Computed values

According to HSE06 hybrid DFT, substitutional C on the O site plus added H near the a-SiO₂/a-InGaZnO₄ heterointerface (interface model 2) (depth in a-SiO₂ = 1.7 Å, relative to interface 1) (remark: one site in one model; not checked against measurements) has a binding energy versus interstitial H 5.0 Å into amorphous SiO₂, positive if bound, EF at the center of the a-InGaZnO₄ band gap of 0.38 eV and an Eb (positive if bound) vs. interstitial H 5.0 Å into amorphous SiO₂, EF at the conduction band minimum of amorphous InGaZnO₄ of 2.20 eV.